Calculated properties

According to GW (G0W0 from HSE06), NaBaAs (space group P63/mmc) has a theoretical direct band gap of 0.411 eV.

At the HSE12s+SOC level, YRuGa (space group P-6m2) shows a density of electronic states g(E) within roughly 0.2 eV on either side of the Fermi level of 0.535 states/eV per atom and a Fermi-surface average of vF of 5.841 10⁵ m/s.

According to HISS, Sc2SnSb (space group R-3m) has a V/N of 25.3 A^3/atom.

At the r2SCAN meta-GGA level, Ta2Fe2Ir3Rh (space group Fmmm) shows a V/N of 14.4 A^3/atom.

According to DFT (PBEsol), MgBeGe2As4 (space group I-4) (remark: doubtful) has a direction-averaged optical dielectric constant of 13.52 and an orientationally averaged refractive index in the long-wavelength limit of 3.676.

According to r2SCAN meta-GGA, Al4C2SSe (space group I-4) has a me* of 0.32 m_e.

At the r2SCAN meta-GGA level, Zn4SSe2Te (space group Pmm2) (+2.4% shear strain between [100] and [010]) shows a theoretical VBM–CBM gap of 1.55 eV.

According to DFT (PBEsol), NaLiAu2F8 (space group C2/m) has an elastic Debye temperature θD of 178.7 K.

At the r2SCAN meta-GGA level, ZrNbMo2N4 (space group Pmm2) shows a formation energy of -1.00 eV per atom.

At the optB88-vdW level, CaPb2SnTe4 (space group P4/mmm) shows a formation energy of -0.71 eV per atom.

According to r2SCAN meta-GGA, Ba2Y2LiAg3 (space group I4mm) (-1.5% uniaxial strain along [001]) has a frequency of the lowest Γ-point optical mode (negative values denote imaginary frequencies) of 45.98 1/cm.

According to HSE06 hybrid DFT, MgCdZn2O4 (space group I-4m2) has a theoretical VBM–CBM gap of 1.81 eV.